DFT results

AlZr<sub>4</sub>C<sub>2</sub>Sb(11-20) slab (space group P-6m2), slab thickness = 8.3 Å; r²SCAN+SOC; vacuum work function: 3.4 eV